First-principles data

formula; symmetry; case; method; remark; antisite pair formation energy (nearby sites) [eV]
CuMg3O4; Cmmm; pair of Cu_Mg and Mg_Cu antisite defects, charge: 0; DFT-r2SCAN; -; -0.45
BaMg2Ge2; I4/mmm; pair of Ge_Mg and Mg_Ge antisite defects, charge: 0; DFT-r2SCAN; -; 1.98
LaCoGe2; Cmcm; pair of Co_Ge and Ge_Co antisite defects, charge: 0; DFT-r2SCAN; -; 0.84
YPd2Ge2; I4/mmm; pair of Ge_Pd and Pd_Ge antisite defects, charge: 0; DFT-r2SCAN; -; 1.60
C14 Laves phase NbFe2; -; pair of Fe_Nb and Nb_Fe antisite defects, charge: 0; DFT-r2SCAN; -; 0.70
ordered ZnTe0.5Se0.5; I-42d; pair of Te_Zn and Zn_Te antisite defects, charge: 0; r2SCAN+rVV10; -; 5.46
Ag2CdSnSe2S2; Fmm2; pair of Ag_Cd and Cd_Ag antisite defects, charge: 0; r2SCAN+rVV10; -; 0.16
orthorhombic silicon disulfide; Ibam; pair of S_Si and Si_S antisite defects, charge: 0; r2SCAN+rVV10; ends as another defect, in which an exchanged atom lies far from the site that it was given; 6.29
Sr2IrO5; Pnma; pair of Ir_Sr and Sr_Ir antisite defects, charge: 0; DFT-r2SCAN; "ends as another defect, in which an exchanged atom lies far from the site that it was given; Another defect let the crystal relax to a form that is 4 meV per atom lower, so the crystal is unstable at 0 K"; 5.40
Tl3Pm2ErTe6; C2/m; pair of Er_Pm and Pm_Er antisite defects, charge: 0; r2SCAN+rVV10; -; 0.00
TiV2Ru; Immm; Ti–V exchange defect, charge: 0; DFT-r2SCAN; -; 0.38
Bi3SbO7; P-1; pair of Bi_Sb and Sb_Bi antisite defects, charge: 0; DFT-r2SCAN; -; 2.39
Zr3O; R-3c; pair of O_Zr and Zr_O antisite defects, charge: 0; DFT-r2SCAN; ends as another defect, in which an exchanged atom lies far from the site that it was given; 6.76
MgNi2Bi4; Cmcm; pair of Bi_Mg and Mg_Bi antisite defects, charge: 0; r2SCAN+rVV10; -; 1.12
LaNiIn; P-62m; pair of In_Ni and Ni_In antisite defects, charge: 0; DFT-r2SCAN; -; 1.21
rhombohedral bismuth telluride; -; pair of Bi_Te and Te_Bi antisite defects, charge: 0; r2SCAN+rVV10; -; 1.37